Computed values

Within HSE06 ΔSCF on r2SCAN+rVV10 geometries, a Sn atom (bonded to 4 Cl, and to 2 O of the surface) of intact adsorbed SnCl4 on a-HfO₂ functionalized with OH at 6.7 groups/nm² (at a coverage of 0.84/nm²) (remark: its lab check passed, but had no case like this; one small patch, and a learned potential made the glass; its calibration, in a metal, may not carry over) is found to have a BE(Sn 3d5/2) relative to E_vac of the surface prior to adsorption (single-line experimental calibration) of 492.09 eV.

Within HSE06 ΔSCF on r2SCAN+rVV10 geometries, a Sn atom (bonded to 3 N, and to As of the surface) of intact adsorbed Sn(NMe2)4 on pristine GaAs(110) (at a coverage of 0.74/nm²) (remark: its lab check passed, but had no case like this; partly dissociated, with a bond stretched by over 18%; its calibration, in a metal, may not carry over) is found to have a BE(Sn 3d5/2) relative to E_vac of the surface prior to adsorption (single-line experimental calibration) of 491.13 eV.

A Sn atom (in C8H21N2Sn; bonded to 2 N and C, and to 2 O of the surface) of the adsorbed product of the step O-H* + Sn(tBu)(NMe2)3 → O-Sn(tBu)(NMe2)2* + HNMe2 on hydroxylated wurtzite ZnO(0001) surface with 5.6 OH per nm² in bridge sites (at a coverage of 0.92/nm²) was studied in PBEsol ΔSCF on r2SCAN+rVV10 geometries (remark: its lab check passed, but had no case like this; the slab has an unscreened polarization field; the slab's own field lowers the top's lines by roughly 0.2 eV against the substrate's; its calibration, in a metal, may not carry over; the product may have lower forms), where its BE(Sn 3d5/2) relative to E_vac of the surface prior to adsorption (single-line experimental calibration) equals 489.08 eV.